Crystal, Symmetry, Theory, Modulus of elasticity in shear [GPa], Young's modulus [GPa]
GdBiV5O18As, C2, r²SCAN, 22, 57
SnPt2Pd4Si2, Pm, r²SCAN, 51, 140
TiHf8ScN12, P-1, r²SCAN, 142, 352
GaZn2Au3Ni2, P4/mmm, r²SCAN, 25, 71